Calculated properties

CH4 on bare beta-Si3N4(10-10), coverage 0.76 per nm², intact; r2SCAN+rVV10; surface deformation energy 0.04 eV; adsorbate deformation energy 0.02 eV; adsorbate-surface interaction energy E_int at the adsorbed geometry -0.32 eV; adsorption energy contribution from nonlocal vdW correlation -0.11 eV; adsorption ΔZPE 0.03 eV; highest normal-mode wavenumber of the adsorbate in the harmonic approximation 3165 cm-1
cubic Y2O3, (Al_Y–Ca_Y) defect complex, charge 0, spin 1/2, on the Y site with 6 O at a mean 2.28 Å and the Y site with 6 O at a mean 2.28 Å, about C1 symmetry, nucleus: O with 2 Y at 2.22 to 2.28 Å and 1 Ca at 2.37 Å, with the most spin; r2SCAN on HSE06 geometries (remark: a lower, rearranged state exists; in a test radical the isotropic part was over 25% off the all-electron value); isotropic ¹⁷O hyperfine constant A_iso -84.7 MHz; axial component of the ¹⁷O hyperfine tensor, (A∥ − A_iso)/2 -111 MHz